Within r2SCAN, BaPd2Sb2 (P4/mmm) is found to have a crystallographic density D<sub>x</sub> of 7.615 g/cc, an average distance from each atom to its closest neighbor of 2.897 Å, a length of lattice vector a of 4.554 Å, a c-axis lattice parameter of 6.242 Å and an average of the 5 shortest interatomic distances from the Sb site of 2.768 Å.